[r2SCAN molecular dynamics] HCl/Si(100) at a coverage of 1.7 HCl per nm² (starting from the clean p(2×2) buckled-dimer surface), recoil ejection of SiCl from the surface, kick along the outward normal to the group SiCl as a whole, which has 3 Si-Si bonds to the surface and whose Si lies 1.94 Å below the highest atom, 1.18 nm² cell at 0 K, one trajectory after a recoil of 9.443 eV: magnetic moment within the SiCl's atomic spheres (at 124 fs) = 0.19 μB, magnetic moment within the SiCl's atomic spheres (at 168 fs) = 0.28 μB